Simulation summary

RPBE//rev-vdW-DF2 predicts that SiH$_{3}$N(CH$_{3}$)$_{2}$(ads) → SiH$_{2}$N(CH$_{3}$)$_{2}$(ads) + H(ads) on the Mo(110) surface (remark: it probably has a faster way to split) has a reaction barrier measured from the adsorbed reactant of 0.06 eV and an apparent activation barrier, referenced to the gas-phase reactant of -1.69 eV.
PBEsol on HSE06 geometries predicts that the In$_\text{Hf}$-V$_\text{O}$ complex in monoclinic hafnium oxide (P2$_{1}$/c) (charge 0, spin 1/2, on the O site with 3 Hf at a mean 2.08 Å, about C1 symmetry, nucleus: O with 2 Hf at 2.01 to 2.09 Å and 1 In at 2.12 Å, 2.12 Å from the atom with the most spin) (remark: this charge is never the stable one) has an isotropic part of the ¹⁷O hyperfine tensor of -40.7 MHz, an A$_{dip}$(¹⁷O) (A∥ = A$_{iso}$ + 2A_dip) of -6.93 MHz, a C$_{Q}$(¹⁷O) of -2.63 MHz and a spin density integrated over the atom's Voronoi cell of 0.055 electrons.
r2SCAN with HSE06 band edges gives a Ce$_\text{Si}$ center in diamond cubic silicon (remark: not converged with the cell's size; a charge may not be stable; unreliable, as a larger cell changes the relaxation energy greatly; not checked against measurements) a mean energy of the phonons coupled to hole capture by a centre of charge 0 of 9 meV.
transition-state theory on rev-vdW-DF2//r2SCAN+rVV10 gives the etch step (*O)SiF3 + PF5(g) → *OPF4 + SiF4(g) (PF5 breaking the last Si-O back bond; once the site has reacted with 2 HF) on (101)-oriented α-cristobalite SiO$_{2}$ with 4.9 single surface silanol groups per square nanometer (simulation box with 1.63 nm² in-plane area) (remark: r2SCAN+rVV10 missed its lab check on barriers) a log10 of the rate of passage through the TS in s⁻¹ per free site from the gas-phase reactant at 1 Torr and 25 °C of -29.1, a log10 of the rate of passage through the TS in s⁻¹ per free site from the gas-phase reactant at 1 Torr and 250 °C of -17.5, a log10 of the rate of passage through the TS in s⁻¹ per free site from the gas-phase reactant at 1 Torr and 600 °C of -11.2, a log10(k/s⁻¹) for barrier crossing from the adsorbed state at 25 °C of -21.7, a log10(k/s⁻¹) for barrier crossing from the adsorbed state at 250 °C of -8.7 and a log10(k/s⁻¹) for barrier crossing from the adsorbed state at 600 °C of -1.8.
RPBE//r2SCAN+rVV10 gives the reaction HCl(g) → HCl(surface, split or whole) on HCl/a-Al$_{2}$O$_{3}$ (coverage 0.9 nm⁻², clean starting surface) (periodic surface cell, 1.11 nm² in area) (remark: not checked against measurements; a rebuilt layer, which a real surface needn't reach; one patch of a glass that a learned potential made) an avg. reaction energy, zero to current coverage of -2.06 eV.
r2SCAN meta-GGA predicts that a Zn atom (bonded to 4 O; 2.83 Å from the defect) at an O vacancy holding one H (charge +1; as H on metal; the missing O was bonded to 2 In and 2 Zn; nearest metals In at 1.9 Å, In at 2.4 Å, Zn at 2.8 Å, Zn at 2.8 Å and Zn at 3.0 Å) in amorphous InGaZnO4 (cooled at 270 K/ps) (remark: not checked against measurements; a learned potential made the glass; without the cell's charged background, about 0.2 eV higher per unit of positive charge; with the core hole its sign may differ) has a Zn 1s binding energy shift without final-state effects, relative to the Zn average in the defect-free film of -0.18 eV and an initial-state Zn 1s core-level binding energy shift relative to the same atom in the defect-free structure of 0.26 eV.
RPA@PBEsol//r2SCAN+rVV10 gives CO on Ru(0001) precovered with 0.25 ML O in hcp sites, (2×2) cell (molecularly adsorbed at 0.99 per nm²) (remark: not checked against measurements) an adsorption energy (negative if bound) of -1.49 eV.